DFT results

rev-vdW-DF2//r2SCAN+rVV10 gives the reaction Si-O-H* + LaCp3 → Si-O-La(C5H5)2* + CpH (next cycle's ligand exchange; following O-H* + SiCl4 → O-SiCl3* + HCl and then O-SiCl3* + H2O → O-SiCl2(OH)* + HCl and then O-SiCl2(OH)* + H2O → O-SiCl(OH)2* + HCl and then O-SiCl(OH)2* + H2O → O-Si(OH)3* + HCl; the grafted Si is bonded to one O of the surface) on α-cristobalite SiO₂(101) slab with 4.9 single Si–OH groups per square nanometer of surface (1.63 nm² supercell) (remark: r2SCAN+rVV10 missed its lab check on barriers) an activation barrier (from the adsorbed state) of 0.55 eV, a transition-state energy (relative to the separated reactants) of -0.73 eV and a reverse barrier (from the adsorbed products) of 0.36 eV.